Simulation summary

| formula | space group | system | method | calculated band gap E<sub>g</sub> [eV] |
|---|---|---|---|---|
| Mo<sub>3</sub>N<sub>2</sub> | R-3m, no. 166 | (10-11) slab, 7.3 Å thick layer | HSE06 | 0.00 |